{"formula": "Nb5C2N3", "sg": "Cm", "case": "neutral Nb vacancy (site 5 of 5), 30-atom cell", "xc": "DFT-PBE", "mean density of states in a window of roughly ±0.4 eV centred on E_F [states/eV per atom]": 0.417}
{"formula": "CsO6Os2", "sg": "I41/amd", "xc": "DFT-r2SCAN", "mean density of states in a window of roughly ±0.4 eV centred on E_F [states/eV per atom]": 0.628}
{"formula": "CaPd5Se", "sg": "P4/mmm", "case": "substitutional Zn impurity at the Ca site (ZnCa), 1 out of 4", "xc": "DFT-PBEsol", "mean density of states in a window of roughly ±0.4 eV centred on E_F [states/eV per atom]": 0.356}
{"formula": "simple cubic Ge", "case": "neutral B in an interstitial position (B_i), 32-atom supercell", "xc": "GFN1-xTB (tight binding)", "mean density of states in a window of roughly ±0.4 eV centred on E_F [states/eV per atom]": 0.440}
{"formula": "SiTi", "sg": "Cmmm", "xc": "BLYP", "mean density of states in a window of roughly ±0.4 eV centred on E_F [states/eV per atom]": 0.584}
{"formula": "NbO4V", "sg": "P21", "case": "neutral missing Nb atom (Va_Nb), 36-atom supercell", "xc": "DFT-r2SCAN", "mean density of states in a window of roughly ±0.4 eV centred on E_F [states/eV per atom]": 0.213, "spin polarisation of the electronic states near the Fermi level [%]": 99.65, "net μ_spin per cell [μ_B]": 7, "maximum spin magnetic moment on a single atom [μ_B]": 1.242}
{"formula": "S2Ta", "sg": "R-3m", "xc": "r2SCAN+rVV10", "mean density of states in a window of roughly ±0.4 eV centred on E_F [states/eV per atom]": 0.441}
{"formula": "CTa", "sg": "F-43m", "xc": "DFT-PBEsol", "mean density of states in a window of roughly ±0.4 eV centred on E_F [states/eV per atom]": 0.375}